Simulation summary

a-In–Ga–Zn–O with cation ratio In:Ga:Zn = 1:3:6, O atom (bonded to 1 Ga and 2 Zn; 3.99 Å from the defect) at an O vacancy holding two H (charge 0; as two H on metals; the missing O was bonded to 1 Ga and 3 Zn; nearest metals Ga at 1.6 Å, Zn at 2.1 Å, Zn at 2.2 Å, Zn at 2.7 Å and Zn at 3.4 Å) by HSE06 on r2SCAN geometries (remark: such values missed their lab check; a learned potential made the glass) → ¹⁷O quadrupolar coupling constant C_Q 5.92 MHz
amorphous In-Ga oxide (In:Ga = 1:5), O atom (bonded to 1 In and 3 Ga; 3.06 Å from the defect) at interstitial H (charge -1; as a hydroxyl; nearest metals In at 2.5 Å, Ga at 2.6 Å, Ga at 2.6 Å, In at 3.0 Å and Ga at 3.2 Å) by LAK on r2SCAN geometries (remark: such values missed their lab check; a learned potential made the glass; metals trap two of the electrons, and in HSE06 such forms are almost never as stable as charge +1) → ¹⁷O quadrupolar coupling constant C_Q 3.74 MHz
amorphous In-Ga-Zn oxide (In:Ga:Zn = 2:1:3), O atom (bonded to 2 In and 1 Zn; to 2 In and 2 Zn without the defect; 2.77 Å from the defect) at an O vacancy (charge +2; the missing O was bonded to 3 In and 1 Zn; nearest metals In at 2.3 Å, In at 2.3 Å, In at 2.4 Å, Zn at 2.8 Å and Zn at 3.3 Å) by HSE06 on r2SCAN geometries (remark: such values missed their lab check; a learned potential made the glass) → ¹⁷O quadrupolar coupling constant C_Q 5.14 MHz
amorphous ternary oxide containing indium and zinc in a mole ratio of 2 to 1, O atom (bonded to 3 In; 3.35 Å from the defect) at an O vacancy holding two H (charge 0; as two H on metals; the missing O was bonded to 4 In; nearest metals In at 1.7 Å, In at 2.4 Å, In at 2.4 Å, In at 2.8 Å and Zn at 3.7 Å) by r²SCAN (remark: such values missed their lab check; a learned potential made the glass; includes a lasting rearrangement of the glass) → ¹⁷O quadrupolar coupling constant C_Q 6.13 MHz, EFG tensor asymmetry 0.39
amorphous In2O3, O atom (bonded to 3 In; to 4 In without the defect; 1.44 Å from the defect) at interstitial H (charge -1; as a hydroxyl; nearest metals In at 2.5 Å, In at 2.7 Å, In at 2.8 Å, In at 2.9 Å and In at 2.9 Å) by r²SCAN (remark: such values missed their lab check; a learned potential made the glass; it may ionize in a larger cell; metals trap two of the electrons, and in HSE06 such forms are almost never as stable as charge +1; includes a lasting rearrangement of the glass) → ¹⁷O quadrupolar coupling constant C_Q 3.15 MHz, EFG tensor asymmetry 0.54
amorphous ternary oxide containing indium and zinc in a mole ratio of 1 to 2, O atom (bonded to 1 In and 3 Zn at 1.90 to 2.26 Å), quenched, defect-free, sample ID 6 by HSE06 on r2SCAN geometries (remark: such values missed their lab check; a learned potential made the glass) → ¹⁷O quadrupolar coupling constant C_Q -2.26 MHz
a-In–Ga–Zn–O with cation ratio In:Ga:Zn = 1:4:1, O atom (bonded to 2 In and 1 Ga; 3.60 Å from the defect) at interstitial H (charge -1; as a hydroxyl; nearest metals In at 2.4 Å, Ga at 2.5 Å, Ga at 2.7 Å, In at 2.8 Å and In at 2.8 Å) by LAK on r2SCAN geometries (remark: such values missed their lab check; a learned potential made the glass; metals trap two of the electrons, and in HSE06 such forms are almost never as stable as charge +1; includes a lasting rearrangement of the glass) → ¹⁷O quadrupolar coupling constant C_Q 6.44 MHz
amorphous ternary oxide containing gallium and zinc in a mole ratio of 1 to 5, O atom (bonded to 1 Ga and 3 Zn; 3.43 Å from the defect) at interstitial H (charge +1; as a hydroxyl; nearest metals Zn at 2.4 Å, Zn at 2.5 Å, Zn at 2.6 Å, Zn at 2.8 Å and Zn at 2.8 Å) by r²SCAN (remark: such values missed their lab check; a learned potential made the glass) → ¹⁷O quadrupolar coupling constant C_Q -3.93 MHz, EFG tensor asymmetry 0.47
amorphous In-Zn oxide (In:Zn = 1:5), O atom (bonded to 4 Zn; 3.78 Å from the defect) at interstitial H (charge +1; as a hydroxyl; nearest metals Zn at 2.2 Å, Zn at 2.4 Å, Zn at 2.5 Å, Zn at 2.6 Å and Zn at 3.0 Å) by r²SCAN (remark: such values missed their lab check; a learned potential made the glass; includes a lasting rearrangement of the glass) → ¹⁷O quadrupolar coupling constant C_Q 0.88 MHz, EFG tensor asymmetry 0.73
a-In–Ga–Zn–O with cation ratio In:Ga:Zn = 2:3:1, O atom (bonded to 2 Ga and 1 Zn; 3.80 Å from the defect) at an O vacancy (charge 0; the missing O was bonded to 2 Ga and 1 Zn; nearest metals Ga at 0.9 Å, Ga at 2.0 Å, Zn at 2.2 Å, Zn at 2.9 Å and Ga at 3.2 Å) by r²SCAN (remark: such values missed their lab check; a learned potential made the glass; includes a lasting rearrangement of the glass) → ¹⁷O quadrupolar coupling constant C_Q 4.29 MHz, EFG tensor asymmetry 0.59
a-In–Ga–Zn–O with cation ratio In:Ga:Zn = 1:2:1, O atom (bonded to 1 In, 1 Ga and 1 Zn; 2.67 Å from the defect) at an O vacancy holding two H (charge +2; as one H on metal and a hydroxyl; the missing O was bonded to 2 Ga and 1 Zn; nearest metals Ga at 1.7 Å, Zn at 2.1 Å, Ga at 2.9 Å, Ga at 3.1 Å and Zn at 3.3 Å) by HSE06 on r2SCAN geometries (remark: such values missed their lab check; a learned potential made the glass; includes a lasting rearrangement of the glass) → ¹⁷O quadrupolar coupling constant C_Q 5.88 MHz
amorphous ternary oxide containing indium and zinc in a mole ratio of 1 to 1, O atom (bonded to 2 In and 2 Zn at 1.94 to 2.30 Å), quenched, defect-free, sample ID 6 by r²SCAN (remark: such values missed their lab check; a learned potential made the glass) → ¹⁷O quadrupolar coupling constant C_Q 1.58 MHz, EFG tensor asymmetry 0.73
a-In–Ga–Zn–O with cation ratio In:Ga:Zn = 5:1:6, O atom (bonded to 3 In; 3.69 Å from the defect) at interstitial H (charge -1; as a hydroxyl; nearest metals Zn at 2.6 Å, In at 2.7 Å, Ga at 2.8 Å, In at 2.9 Å and In at 2.9 Å) by HSE06 on r2SCAN geometries (remark: such values missed their lab check; a learned potential made the glass; it may ionize in a larger cell; metals trap two of the electrons, and in HSE06 such forms are almost never as stable as charge +1) → ¹⁷O quadrupolar coupling constant C_Q 5.34 MHz
a-In–Ga–Zn–O with cation ratio In:Ga:Zn = 3:2:1, O atom (bonded to 3 In; 3.74 Å from the defect) at interstitial H (charge +1; as a hydroxyl; nearest metals Zn at 2.3 Å, Ga at 2.4 Å, In at 2.6 Å, Ga at 3.0 Å and In at 3.0 Å) by r²SCAN (remark: such values missed their lab check; a learned potential made the glass) → ¹⁷O quadrupolar coupling constant C_Q 6.00 MHz, EFG tensor asymmetry 0.16
amorphous In-Ga-Zn oxide (In:Ga:Zn = 4:1:1), O atom (bonded to 3 In; to 4 In without the defect; 3.34 Å from the defect) at two interstitial H from a split H2 (charge 0; as one H on metal and a hydroxyl; the metals nearest to either H are In at 1.8 Å, In at 2.6 Å, In at 2.6 Å, In at 2.6 Å and In at 2.7 Å) by HSE06 on r2SCAN geometries (remark: such values missed their lab check; a learned potential made the glass) → ¹⁷O quadrupolar coupling constant C_Q 2.78 MHz
amorphous ternary oxide containing indium and zinc in a mole ratio of 1 to 3, O atom (bonded to 1 In and 3 Zn; 2.76 Å from the defect) at an O vacancy holding two H (charge +2; as one H on metal and a hydroxyl; the missing O was bonded to 3 In and 1 Zn; nearest metals Zn at 1.7 Å, In at 2.0 Å, In at 2.6 Å, In at 3.0 Å and In at 3.6 Å) by LAK on r2SCAN geometries (remark: such values missed their lab check; a learned potential made the glass) → ¹⁷O quadrupolar coupling constant C_Q 2.85 MHz
amorphous ternary oxide containing gallium and zinc in a mole ratio of 2 to 1, O atom (bonded to 2 Ga and 1 Zn; 2.78 Å from the defect) at an O vacancy holding two H (charge 0; as two H on metals; the missing O was bonded to 2 Ga and 1 Zn; nearest metals Ga at 2.0 Å, Zn at 2.0 Å, Ga at 2.3 Å, Ga at 3.2 Å and Ga at 3.2 Å) by r²SCAN (remark: such values missed their lab check; a learned potential made the glass) → ¹⁷O quadrupolar coupling constant C_Q 4.73 MHz, EFG tensor asymmetry 0.13
amorphous ternary oxide containing indium and gallium in a mole ratio of 2 to 1, O atom (bonded to 2 In and 1 Ga; to 3 In and 1 Ga without the defect; 2.30 Å from the defect) at an O vacancy (charge 0; the missing O was bonded to 4 In; nearest metals In at 1.8 Å, In at 2.1 Å, In at 2.3 Å, In at 2.7 Å and Ga at 3.7 Å) by r²SCAN (remark: such values missed their lab check; a learned potential made the glass) → ¹⁷O quadrupolar coupling constant C_Q 5.04 MHz, EFG tensor asymmetry 0.13
Ga2O3 (amorphous), O atom (bonded to 3 Ga; 3.05 Å from the defect) at an O vacancy with one H 3.0 Å away (charge -1; as H on metal; the missing O was bonded to 3 Ga; the metals nearest to the vacant site are Ga at 1.0 Å, Ga at 1.8 Å, Ga at 2.5 Å, Ga at 3.0 Å and Ga at 3.2 Å) by HSE06 on r2SCAN geometries (remark: such values missed their lab check; a learned potential made the glass; metals trap two of the electrons; includes a lasting rearrangement of the glass) → ¹⁷O quadrupolar coupling constant C_Q 6.17 MHz
a-In–Ga–Zn–O with cation ratio In:Ga:Zn = 1:1:4, O atom (bonded to 1 In, 1 Ga and 1 Zn; to 1 In, 2 Ga and 1 Zn without the defect; 2.79 Å from the defect) at interstitial H (charge -1; as a hydroxyl; nearest metals Ga at 2.4 Å, Ga at 2.6 Å, Ga at 2.6 Å, Zn at 2.7 Å and Zn at 2.8 Å) by r²SCAN (remark: such values missed their lab check; a learned potential made the glass; it may ionize in a larger cell; metals trap two of the electrons, and in HSE06 such forms are almost never as stable as charge +1; includes a lasting rearrangement of the glass; the sign means little, as η is near 1) → ¹⁷O quadrupolar coupling constant C_Q 4.01 MHz, EFG tensor asymmetry 0.95
amorphous In-Ga oxide (In:Ga = 1:1), O atom (bonded to 3 In and 1 Ga; 3.18 Å from the defect) at an O vacancy (charge +2; the missing O was bonded to 3 In and 1 Ga; nearest metals In at 2.4 Å, In at 2.5 Å, Ga at 2.7 Å, In at 2.7 Å and Ga at 3.2 Å) by HSE06 on r2SCAN geometries (remark: such values missed their lab check; a learned potential made the glass; the structure isn't a minimum in HSE06) → ¹⁷O quadrupolar coupling constant C_Q 3.07 MHz
a-InGaZnO4 obtained at a quenching rate of 3 K ps⁻¹, O atom (neighbours Ga at 1.81 Å (which has 5 O), Ga at 1.83 Å (3 O), In at 2.17 Å (5 O); 3.46 Å from the defect) at an O vacancy holding one H (charge -1; as H on metal; the missing O was bonded to 3 Ga; nearest metals Ga at 1.7 Å, Ga at 2.0 Å, Ga at 2.2 Å, Ga at 3.0 Å and Zn at 3.3 Å) by r²SCAN (remark: such values missed their lab check; a learned potential made the glass; metals trap two of the electrons, and in HSE06 such forms are almost never as stable as charge +1) → ¹⁷O quadrupolar coupling constant C_Q 4.06 MHz, EFG tensor asymmetry 0.57
a-In–Ga–Zn–O with cation ratio In:Ga:Zn = 1:1:2, O atom (of a hydroxyl; neighbours Zn at 2.08 Å (which has 4 O), Zn at 2.11 Å (4 O), In at 2.13 Å (5 O); H at 0.988 Å; 0.99 Å from the defect) at interstitial H (charge +1; as a hydroxyl; nearest metals Zn at 2.4 Å, Zn at 2.6 Å, Ga at 2.6 Å, In at 2.8 Å and Ga at 2.8 Å) by r²SCAN (remark: such values missed their lab check; a learned potential made the glass) → ¹⁷O quadrupolar coupling constant C_Q -4.81 MHz, EFG tensor asymmetry 0.18
a-In–Ga–Zn–O with cation ratio In:Ga:Zn = 2:1:1, O atom (bonded to 2 In, 1 Ga and 1 Zn; 3.03 Å from the defect) at an O vacancy holding two H (charge +2; as one H on metal and a hydroxyl; the missing O was bonded to 1 In, 2 Ga and 1 Zn; nearest metals Ga at 1.7 Å, Zn at 2.0 Å, In at 2.2 Å, Ga at 2.9 Å and In at 3.8 Å) by LAK on r2SCAN geometries (remark: such values missed their lab check; a learned potential made the glass; the sign means little, as η is near 1) → ¹⁷O quadrupolar coupling constant C_Q -2.05 MHz
a-In–Ga–Zn–O with cation ratio In:Ga:Zn = 1:3:2, O atom (bonded to 1 In, 1 Ga and 2 Zn; 3.66 Å from the defect) at an O vacancy holding one H (charge -1; as H on metal; the missing O was bonded to 2 Ga and 2 Zn; nearest metals Ga at 1.8 Å, Zn at 2.2 Å, Ga at 2.4 Å, Zn at 3.3 Å and Ga at 3.6 Å) by HSE06 on r2SCAN geometries (remark: such values missed their lab check; a learned potential made the glass; metals trap two of the electrons, and in HSE06 such forms are almost never as stable as charge +1) → ¹⁷O quadrupolar coupling constant C_Q 3.54 MHz
a-In–Ga–Zn–O with cation ratio In:Ga:Zn = 3:1:1, O atom (bonded to 4 In; 3.23 Å from the defect) at an O vacancy holding one H (charge -1; as H on metal; the missing O was bonded to 3 In and 1 Ga; nearest metals Ga at 1.6 Å, In at 1.8 Å, In at 2.3 Å, In at 2.7 Å and In at 3.4 Å) by r²SCAN (remark: such values missed their lab check; a learned potential made the glass; metals trap two of the electrons, and in HSE06 such forms are almost never as stable as charge +1) → ¹⁷O quadrupolar coupling constant C_Q 3.69 MHz, EFG tensor asymmetry 0.44
amorphous In-Zn oxide (In:Zn = 5:1), O atom (bonded to 4 In; 3.37 Å from the defect) at an O vacancy holding two H (charge 0; as two H on metals; the missing O was bonded to 2 In and 1 Zn; nearest metals Zn at 2.0 Å, In at 2.2 Å, In at 2.5 Å, Zn at 2.7 Å and In at 3.5 Å) by r²SCAN (remark: such values missed their lab check; a learned potential made the glass; includes a lasting rearrangement of the glass) → ¹⁷O quadrupolar coupling constant C_Q -4.50 MHz, EFG tensor asymmetry 0.11
a-In–Ga–Zn–O with cation ratio In:Ga:Zn = 5:1:3, O atom (bonded to 2 In and 2 Zn; to 2 In and 1 Zn without the defect; 3.69 Å from the defect) at interstitial H (charge -1; as a hydroxyl; nearest metals Zn at 2.4 Å, Zn at 2.5 Å, In at 2.7 Å, In at 3.0 Å and Zn at 3.1 Å) by r²SCAN (remark: such values missed their lab check; a learned potential made the glass; it may ionize in a larger cell; metals trap two of the electrons, and in HSE06 such forms are almost never as stable as charge +1) → ¹⁷O quadrupolar coupling constant C_Q 1.64 MHz, EFG tensor asymmetry 0.71
amorphous Ga-Zn oxide (Ga:Zn = 1:2), O atom (bonded to 1 Ga and 3 Zn at 1.89 to 2.04 Å), defect-free, quenched sample 6 by r²SCAN (remark: such values missed their lab check; a learned potential made the glass) → ¹⁷O quadrupolar coupling constant C_Q -2.84 MHz, EFG tensor asymmetry 0.73
amorphous ternary oxide containing gallium and zinc in a mole ratio of 5 to 1, O atom (bonded to 3 Ga; 2.52 Å from the defect) at interstitial H (charge -1; as a hydroxyl; nearest metals Zn at 2.3 Å, Ga at 2.3 Å, Ga at 2.4 Å, Ga at 2.7 Å and Ga at 3.0 Å) by LAK on r2SCAN geometries (remark: such values missed their lab check; a learned potential made the glass; metals trap two of the electrons; includes a lasting rearrangement of the glass) → ¹⁷O quadrupolar coupling constant C_Q 5.27 MHz
a-In–Ga–Zn–O with cation ratio In:Ga:Zn = 10:1:1, O atom (bonded to 1 In, 1 Ga and 1 Zn; to 2 In and 1 Ga without the defect; 2.85 Å from the defect) at interstitial H (charge -1; as a hydroxyl; nearest metals Ga at 2.5 Å, In at 2.7 Å, In at 2.9 Å, In at 2.9 Å and In at 2.9 Å) by LAK on r2SCAN geometries (remark: such values missed their lab check; a learned potential made the glass; metals trap two of the electrons, and in HSE06 such forms are almost never as stable as charge +1) → ¹⁷O quadrupolar coupling constant C_Q -4.42 MHz